First-principles data

Compound; Symmetry; Case; Theory; Result
C12H12F4O8Zn; P-1; (101) surface, ending in H (out of HF) over H, half a plane of H2C2O2, F (out of HF) and H2CF; r2SCAN+rVV10; perpendicular relaxation of the outermost hydrogen atoms away from the slab's central plane 0.00 Å
YTa3N6; P2_1/m, #11; (10-3) face, N-terminated, with N and N beneath, from the bulk band edges; r²SCAN; E_vac − E_VBM 5.57 eV